DFT results

Within r2SCAN, an O vacancy with added 2 H near the interface of monoclinic HfO2(001) on amorphous SiO2 (5.9 Å into the monoclinic HfO2 from interface 1) (remark: one site in one model; a metastable level in HSE06; the passivant doesn't stay bonded at the defect; the same calculation in HSE06 missed its lab check) is found to have a CTL (+4/+3) relative to the m-HfO2 VBM of 2.64 eV.